Computed values

Compound & Symmetry & Functional & Result \\
\hline
Hf3Pt2CuZn3 & P-62m & DFT-r2SCAN & Hf-site V$_{zz}$ 16.3 ×10²¹ V/m²; η of the EFG at Hf 0.23; modulus of the hafnium nuclear quadrupole coupling e²Qq/h 1327 MHz; highest Hf NQR frequency 283 MHz; Pt-site V$_{zz}$ 36.5 ×10²¹ V/m²; η of the EFG at Pt 0.00 \\
Cs$_{2}$RbAu$_{3}$Bi$_{2}$ & R$\bar{3}$m, #166 & r2SCAN+rVV10 & Au-site V$_{zz}$ -39.7 ×10²¹ V/m²; η of the EFG at Au 0.25; modulus of the gold nuclear quadrupole coupling e²Qq/h 525 MHz; highest Au NQR frequency 265 MHz \\
MnPd3Au2 & Cmmm & DFT-r2SCAN & Au-site V$_{zz}$ -5.38 ×10²¹ V/m²; η of the EFG at Au 0.53 \\
ZrPd$_{4}$Au$_{3}$ & I4/mmm, #139 & DFT-r2SCAN & Zr-site V$_{zz}$ -0.11 ×10²¹ V/m²; modulus of the zirconium nuclear quadrupole coupling e²Qq/h 0.482 MHz; highest Zr NQR frequency 0.145 MHz \\
Sc6PtCu5 & Cmmm & DFT-r2SCAN & Pt-site V$_{zz}$ -3.61 ×10²¹ V/m²; η of the EFG at Pt 0.58 \\
Cs$_{5}$Au$_{2}$Po & I4/mcm, #140 & DFT-r2SCAN & Au-site V$_{zz}$ -12.3 ×10²¹ V/m²; η of the EFG at Au 0.70; modulus of the gold nuclear quadrupole coupling e²Qq/h 163 MHz; highest Au NQR frequency 87.9 MHz \\
Sr$_{2}$IrIn & Amm2, #38 & DFT-r2SCAN & Ir-site V$_{zz}$ 12.4 ×10²¹ V/m²; η of the EFG at Ir 0.89; modulus of the iridium nuclear quadrupole coupling e²Qq/h 245 MHz; highest Ir NQR frequency 138 MHz \\
Hf2NbIr & P4/mmm & DFT-r2SCAN & Ir-site V$_{zz}$ -20.3 ×10²¹ V/m²; η of the EFG at Ir 0.00; modulus of the iridium nuclear quadrupole coupling e²Qq/h 401 MHz; highest Ir NQR frequency 200 MHz \\
YIrSn2 & Cmcm & DFT-r2SCAN & Ir-site V$_{zz}$ 12.2 ×10²¹ V/m²; η of the EFG at Ir 0.58; modulus of the iridium nuclear quadrupole coupling e²Qq/h 242 MHz; highest Ir NQR frequency 128 MHz \\
FePtSe$_{4}$ & C2/m, #12 & r2SCAN+rVV10 & Fe-site V$_{zz}$ 12.0 ×10²¹ V/m²; η of the EFG at Fe 0.16 \\
Sc$_{3}$RhIr$_{2}$Sn$_{3}$ & P$\bar{6}$2m, #189 & DFT-r2SCAN & Ir-site V$_{zz}$ 38.8 ×10²¹ V/m²; η of the EFG at Ir 0.00; modulus of the iridium nuclear quadrupole coupling e²Qq/h 766 MHz; highest Ir NQR frequency 383 MHz \\
Rb$_{3}$CuHg$_{2}$F$_{9}$ & C2/m, #12 & r2SCAN+U & Hg-site V$_{zz}$ -9.83 ×10²¹ V/m²; η of the EFG at Hg 0.30 \\
FeNi3Pt4 & I4/mmm & DFT-r2SCAN & Pt-site V$_{zz}$ 8.06 ×10²¹ V/m²; η of the EFG at Pt 0.14 \\
Y2Pt2Al & Immm & DFT-r2SCAN & Pt-site V$_{zz}$ 29.3 ×10²¹ V/m²; η of the EFG at Pt 0.54 \\
Ca3Pt4Ge4 & Immm & DFT-r2SCAN & Pt-site V$_{zz}$ -18.7 ×10²¹ V/m²; η of the EFG at Pt 0.46 \\
Y5AuIn4 & P4/mmm & DFT-r2SCAN & Au-site V$_{zz}$ 7.95 ×10²¹ V/m²; η of the EFG at Au 0.00; modulus of the gold nuclear quadrupole coupling e²Qq/h 105 MHz; highest Au NQR frequency 52.6 MHz \\